DFT results

- CoCu<sub>2</sub>Ni<sub>2</sub> (space group I4/mmm): r2SCAN meta-GGA (remark: doubtful: it includes the strain energy of another functional's geometry) energy of formation 0.09 eV/atom
- RbYCr2O6 (space group P4/mmm): r2SCAN meta-GGA (remark: doubtful: it includes the strain energy of another functional's geometry) energy of formation -2.47 eV/atom
- Mn<sub>3</sub>O<sub>6</sub>Se (space group R3): DFT (PBE) (remark: doubtful: it includes the strain energy of another functional's geometry) energy of formation -1.33 eV/atom
- CMoNTa (space group P3m1): DFT-LDA energy of formation -0.67 eV/atom
- ScAl3O6 (space group R3): DFT (PBE) energy of formation -3.07 eV/atom
- Ge<sub>5</sub>N<sub>8</sub>Sn (space group I-4): r2SCAN meta-GGA (remark: doubtful: it includes the strain energy of another functional's geometry) energy of formation -0.03 eV/atom
- CoFe<sub>2</sub>Ni (space group P4mm): PET-OMat-S (machine-learned potential) energy of formation 0.01 eV/atom
- C<sub>3</sub>Ge<sub>2</sub>Sn (space group Imm2): DFT (PBEsol) energy of formation 0.53 eV/atom
- V5CN4 (space group I4/m): DFT (PBE) energy of formation -0.91 eV/atom
- BaHf<sub>2</sub>O<sub>6</sub>Sr (space group P4/mmm): revPBE (remark: doubtful: it includes the strain energy of another functional's geometry) energy of formation -3.20 eV/atom
- AlGa<sub>4</sub>InSb<sub>6</sub> (space group P3m1): PET-MAD-S 1.6 (machine-learned potential) energy of formation -0.22 eV/atom
- GeO<sub>4</sub>Si (space group Cmmm): SCAN energy of formation -2.39 eV/atom
- Ge3As4 (space group P63): rSCAN (remark: doubtful: it includes the strain energy of another functional's geometry) energy of formation 0.18 eV/atom
- HfSSe, sheet: MACE-MPA-0 (machine-learned potential) energy of formation -1.27 eV/atom
- LaLuO<sub>3</sub> (space group P3m1): SevenNet-l3i5 (machine-learned potential) energy of formation -3.47 eV/atom
- BGaNP (space group P-6m2): PBE+D3(BJ) energy of formation -0.07 eV/atom
- Lu3InS4 (space group Pm-3m): DFT-LDA (remark: doubtful: it includes the strain energy of another functional's geometry) energy of formation -1.62 eV/atom
- Cd4HgS5 (space group P3m1), P3m1 order with 20% unlike pairs: PBE+D3 (remark: doubtful: it includes the strain energy of another functional's geometry) energy of formation -0.60 eV/atom
- MoO<sub>9</sub>TeW (space group P-3m1), P-3m1 order with 100% unlike pairs: r2SCAN meta-GGA (remark: doubtful: it includes the strain energy of another functional's geometry) energy of formation -1.75 eV/atom
- AlGa<sub>2</sub>O<sub>6</sub>Sc (space group R3): MACE-MPA-0+D3(BJ) (machine-learned potential) energy of formation -2.76 eV/atom
- C<sub>4</sub>Ge<sub>4</sub>PbSi<sub>7</sub> (space group P3m1): DFT-LDA (remark: doubtful: it includes the strain energy of another functional's geometry) energy of formation 0.20 eV/atom
- AuBi<sub>2</sub>NiSn<sub>6</sub> (space group C2): DFT (PBE) (remark: doubtful: it includes the strain energy of another functional's geometry) energy of formation 0.01 eV/atom
- Cl<sub>8</sub>Hf<sub>3</sub>Na<sub>2</sub> (space group R-3m): r²SCAN+rVV10 (remark: doubtful: it includes the strain energy of another functional's geometry) energy of formation -1.69 eV/atom
- NiCd2ZnSe4 (space group Pm): MACE-MPA-0 (machine-learned potential) energy of formation -0.44 eV/atom